1. Mo$_{2}$Ru$_{2}$CN [#6], neutral $\mathrm{V_{Ru}}$ (next to 1 C and 2 N), pure-element reservoirs, 36-atom supercell: DFT-HSE06 (remark: doubtful: it includes the strain energy of another functional's geometry) defect formation energy 1.41 eV
2. AuAgCuIn$_{3}$ [#12], neutral $\mathrm{V_{Cu}}$, pure-element reservoirs, 36-atom supercell: DFT-r2SCAN defect formation energy 0.11 eV
3. RuIr$_{3}$Co$_{3}$ [#176], neutral $\mathrm{V_{Ir}}$, pure-element reservoirs, 28-atom supercell: DFT-r2SCAN (remark: doubtful) defect formation energy 1.93 eV
4. La$_{9}$In$_{3}$C$_{2}$ [#164], neutral $\mathrm{In_{i}}$, pure-element reservoirs, 28-atom supercell: vdW-DF-cx (remark: doubtful: it includes the strain energy of another functional's geometry) defect formation energy 0.88 eV
5. MgScS$_{2}$ [#166], neutral $\mathrm{S_{i}}$, pure-element reservoirs, 28-atom supercell: DFT-PBEsol defect formation energy 2.00 eV
6. CaMg$_{6}$La [#187], neutral $\mathrm{V_{Ca}}$, pure-element reservoirs, 48-atom supercell: DFT-r2SCAN defect formation energy 1.43 eV
7. Ca$_{5}$Mg [#189], neutral $\mathrm{V_{Ca}}$ (next to 9 Ca and 3 Mg), supercell of 36 atoms, under magnesium-rich conditions: DFT-PBEsol defect formation energy 0.90 eV
8. Ba4Ga3Ge [Pmm2], neutral Ge-on-Ga antisite (site 2 of 3), 32-atom cell, from the pure elements: SevenNet-0 (machine-learned potential) defect formation energy -0.17 eV
9. Y$_{3}$PdZn$_{2}$ [#123], neutral $\mathrm{V_{Zn}}$, pure-element reservoirs, 24-atom supercell: DFT-PBEsol defect formation energy 1.47 eV
10. HfTi2SnS8 [P2/m], neutral Hf interstitial, 24-atom cell, from the pure elements: GAM (remark: doubtful: it includes the strain energy of another functional's geometry) defect formation energy -1.78 eV
11. KTe$_{3}$O$_{6}$F [#148], neutral $\mathrm{V_{K}}$, pure-element reservoirs, 44-atom supercell: r²SCAN+D4 (remark: doubtful: it includes the strain energy of another functional's geometry) defect formation energy 5.41 eV
12. CaBi [#123], neutral $\mathrm{Bi_{i}}$, supercell of 32 atoms, under bismuth-rich conditions: DFT-HSE06 (remark: doubtful: it includes the strain energy of another functional's geometry) defect formation energy 1.43 eV
13. Mg2Hf2Zr [I4/mmm], neutral Mg vacancy, 25-atom cell, from the pure elements: DFT-r2SCAN defect formation energy 1.55 eV
14. HfSnSSe$_{3}$, neutral $\mathrm{V_{Se}}$ (site 3 of 3) in a sheet, pure-element reservoirs, 24-atom supercell: PET-OMat-S+D3(BJ) (machine-learned potential) defect formation energy 1.13 eV
15. Sr$_{2}$PdGa$_{3}$ [#187], neutral $\mathrm{H_{i}}$, pure-element reservoirs, 24-atom supercell: DFT (LDA) (remark: doubtful: it includes the strain energy of another functional's geometry) defect formation energy -0.56 eV
16. titanium(II) telluride [#109], neutral $\mathrm{C_{i}}$, supercell of 36 atoms, under titanium-rich conditions: MS0 (remark: doubtful: it includes the strain energy of another functional's geometry) defect formation energy 2.17 eV